Calculated properties

Calculations on a surface Mo atom (bonded to 10 Mo, and to Ti and Br of the adsorbate; level with the adsorbate-free surface's top heavy atom; one of 4 alike) beside reacted TiBr4 (split into Br2Ti (on Mo) and 2 × Br (on Mo)) on bare Mo(110) (coverage 0.89 per nm²) with PBEsol ΔSCF on r²SCAN+rVV10 geometries (remark: its lab check passed, but had no case like this; other products may be lower) yield a core-level Mo 3d5/2 binding energy (from the Fermi level, calibrated to one measured line) of 227.65 eV and a core-level Mo 3d5/2 binding-energy shift (relative to the substrate's own line) of -0.25 eV.